Computed values

formula	symmetry	system	method	remark	result
Y$_{5}$BiSc$_{2}$O$_{12}$	P1	-	SevenNet-0 (machine-learned potential)	-	compression modulus 139 GPa
VOF$_{3}$	-	nanosheet	DFT (LDA)	-	calculated maximum gap around the Fermi energy 3.622 eV; calculated energy gap between occupied and unoccupied states 3.622 eV
SiGe$_{3}$S$_{4}$Se$_{4}$	P1	-	N12	-	calculated band gap 2.1 eV
Ag2IrCu21	P2/m	-	DFT (LDA)	-	DOS near E$_{F}$ (about ±0.4 eV) 0.323 states/eV per atom
Ba$_{7}$Sr$_{4}$Ca	P$\bar{3}$m1	-	PET-MAD-S 1.6 (machine-learned potential)	-	cell volume per atom 59 Å³ per atom
Sr$_{2}$Ni$_{2}$As$_{2}$N	C2/m	(010)-oriented surface, 4.0 Å slab	DFT-HSE06	-	calculated band gap 0.0 eV
SrBiO2Br	P21/m	(110) surface, 10.8 Å film	DFT-HSE06	-	⟨d$_{NN}$⟩ 2.368 Å; film thickness t from the outermost nuclear positions 9.476 Å; separation of the closest pair of atoms 2.035 Å
Y$_{4}$Zn$_{3}$Ga	R$\bar{3}$m	-	DFT-PBEsol	-	cell volume per atom 22 Å³ per atom
Zr$_{6}$NO	R$\bar{3}$	substitutional Se impurity at the N site (Se$_\text{N}$), sublattice concentration 1/4	DFT-r2SCAN	-	unit-cell parameter a 5.700 Å; unit cell dimension c 15.99 Å; doped-site bond distance d$_{avg}$, averaged over the 6 nearest neighbours 2.552 Å; relative variation of the volume per atom 3.429 %
Y$_{2}$PtIn	P4/mmm	-	PET-OMat-S (machine-learned potential)	-	elastic tensor component C$_{44}$ 41.21 GPa; Poisson's ratio (Hill) 0.265; polycrystalline longitudinal sound velocity 4.044 km/s; polycrystalline transverse sound velocity 2.286 km/s; elastic Debye temperature θ$_{D}$ 262.0 K
Y$_{3}$Zn$_{2}$Al$_{3}$	Cmcm	neutral Y monovacancy (V$_\text{Y}$) (next to 5 Al, 6 Y and 4 Zn), cell size N$_{atoms}$ = 48	DFT-r2SCAN	-	mean outward relaxation of the nearest neighbours around the defect -0.009 Å; greatest distance moved by any host atom 0.085 Å
Eu$_{2}$H$_{3}$Cl	P$\bar{3}$m1	-	PBEsol+SOC	doubtful	largest atomic spin magnetic moment 6.581 μB; maximum magnitude of the site-projected orbital moment 0.121 μB
phi-Mn$_{3}$Al$_{10}$	-	-	DFT-HSE06	doubtful	E$_{form}$ -0.1 eV/atom
monoclinic NbTe$_{2}$	C2/m	substitutional Mg impurity at the Nb site (Mg$_\text{Nb}$) (site 2 of 2), sublattice concentration 1/9	vdW-DF2	-	DOS near E$_{F}$ (about ±0.4 eV) 0.581 states/eV per atom
GaAl4P2Sb3	Cm	(010) surface, 8.3 Å film	HSE03	-	calculated min. direct gap 1.573 eV
Al$_{3}$InS$_{4}$	Pm	-	DFT-PBEsol	-	cell volume per atom 21 Å³ per atom